| Crystal | Space group | Functional | Remark | Result |
|---|---|---|---|---|
| full-Heusler Co2FeGa | - | r2SCAN | - | least plasma energy over polarisations 5.98 eV; ratio of the second-greatest to the greatest of the three principal plasma energies 1; share of sunlight that a flat surface absorbs 40 %; transmittance of daylight through a film 10 nm thick 13 %; plasmonic quality −ε1/ε2 at 633 nm 0.00; reflectance at 633 nm 61 % |
| AsNiO3 | P1, #1 | Slack's formula on r2SCAN's elastic constants | - | lattice thermal conductivity at 300 K by Slack's formula 5.43 W/(m K) |
| C2H5N3S2 | P21/c, #14 | r2SCAN+rVV10 | - | net magnetic moment 0.0 μB/atom |
| K4O8P2Pd | P-1, #2 | r2SCAN+rVV10 | - | density 3.46 g/cm³; energy above competing phases 10 meV/atom; cohesive energy 4.75 eV/atom |
| Bi3O11Ru3 | Pn-3, #201 | r2SCAN | the magnetic order is undecided | largest atomic moment 0.71 μB; magnetisation 0.04 T; size of the spin polarisation at Fermi level 41 %; lead of parallel spins over the best other order -29 meV per magnetic atom |
| AgCl4Cs | C2/c, #15 | strained cells' stresses (r2SCAN+rVV10) | - | longitudinal modulus, as AMSET was given it 21 GPa |
| Ba2GeO10Si3 | P21, #4 | DD-RSH-CAM with spin-orbit coupling | - | computed band gap 8.6 eV |
| Ba2Pd | Pnma, #62 | r2SCAN | - | net magnetic moment 0.0 μB/atom |
| ClO4Sb3 | P2/c, #13 | the Bethe-Salpeter equation for an X-ray absorption spectrum (on r2SCAN's bands) | - | cross-section at the first peak of the Cl K edge by the Bethe-Salpeter equation 0.20 Mb |
| InNbO4 | C2/m, #12 | a fit to the RPA's screening (on r2SCAN's bands) | - | inverse range of the screening 1.33 Å⁻¹ |
| Ba3Hf2O7 | I4/mmm, #139 | r2SCAN's bands fitted to HSE06's (with spin-orbit coupling) | - | band gap of the bands used, in HSE06 with spin-orbit coupling 5.17 eV |
| Mn7Pt9 | I4/mmm, #139 | phonons alone in PBEsol, with the spins held in order, at 300 K | - | phonon-limited mean free path of electrons at 300 K 13.3 nm; phonon-limited resistivity at 300 K 20.04 μΩ cm |